DFT results

We ran GGA-PBEsol on the (1 1 0) surface plane of ZnMgO2 (No. 123) (6.4 Å thick layer) and found that its electron affinity is 3.33 eV.